First-principles data

HSE06 hybrid DFT predicts that a tantalum-for-aluminum substitution in corundum (aluminum oxide) (charge 0, spin 1, about C3 symmetry, nucleus: Al with 6 O at 1.84 to 2.00 Å, 3.5 Å from the atom with the most spin, mean of 3 alike) has a quadrupole coupling eQVzz/h of ²⁷Al of -5.07 MHz, a field-gradient asymmetry η of 0.39, a net spin on the atom (in its Voronoi cell) of 0.004 electrons, a net s spin on the atom (in its PAW sphere) of 0.002 electrons, a net p spin on the atom (in its PAW sphere) of 0.002 electrons and a net d spin on the atom (in its PAW sphere) of 0.001 electrons.
r2SCAN on HSE06 geometries gives a zirconium-for-aluminum substitution paired with a scandium-for-aluminum substitution in AlN (aluminum nitride) (charge 0, spin 1/2, about C1 symmetry, nucleus: Al with 4 N at 1.88 to 1.89 Å, 3.2 Å from the atom with the most spin) a quadrupole coupling eQVzz/h of ²⁷Al of 1.61 MHz and a net spin on the atom (in its Voronoi cell) of 0.005 electrons.